| compound | space group | method | static dielectric constant |
|---|---|---|---|
| CsK3Cl4 | Im-3m | GGA-PBE | 16 |
| N2OSiTi | Cm | GGA-PBEsol | 15 |
| LuO6ScY2 | Cm | GGA-PBEsol | 31 |
| Zn2CdS3 | Cmc21 | GGA-PBE | 10 |